DFT results

We ran DFT (r2SCAN) on CuBa<sub>2</sub>SbO<sub>6</sub> [No. 225] and found that its ρ is 7.01 g/cm³, its E<sub>coh</sub> per atom is 4.76 eV atom⁻¹ and its D(E<sub>F</sub>) is 0.05 per eV per atom.

We ran DFT (r2SCAN) on Nb<sub>3</sub>C<sub>2</sub> [No. 164] and found that its ρ is 7.68 g/cm³, its E<sub>coh</sub> per atom is 7.48 eV atom⁻¹ and its D(E<sub>F</sub>) is 0.51 per eV per atom.

When Co<sub>4</sub>HfCeB<sub>4</sub> [No. 123] is calculated with DFT (r2SCAN), the ρ is 8.90 g/cm³, the ΔE vs. competing phases is 34 meV per atom, the E<sub>coh</sub> per atom is 5.92 eV atom⁻¹ and the D(E<sub>F</sub>) is 0.43 per eV per atom.

When olivine-type BeNa<sub>2</sub>F<sub>4</sub> is calculated with r2SCAN+rVV10, the ρ is 2.59 g/cm³, the ΔE vs. competing phases is -23 meV per atom and the E<sub>coh</sub> per atom is 4.65 eV atom⁻¹. As measured, it has a density of 2.47 g/cm³ (orthorhombic, 298 K).

We ran DFT (r2SCAN) on Rb8Gd2O7 [P21/c] and found that its ρ is 4.30 g/cm³, its ΔE vs. competing phases is 3 meV per atom and its E<sub>coh</sub> per atom is 3.90 eV atom⁻¹.

When Co<sub>4</sub>MgLi<sub>3</sub>O<sub>8</sub> [No. 2] is calculated with r2SCAN+U, the ρ is 4.92 g/cm³.

We ran DFT (PBE) on Er2CuSi3 [Fmmm, #69] and found that its ρ is 7.30 g/cm³, its ΔE vs. competing phases is -44 meV per atom and its D(E<sub>F</sub>) is 0.27 per eV per atom.

We ran DFT (r2SCAN) on Al<sub>2</sub>Ni<sub>2</sub>Er<sub>3</sub>Si<sub>2</sub> [No. 38] and found that its ρ is 7.66 g/cm³ and its D(E<sub>F</sub>) is 0.319 per eV per atom.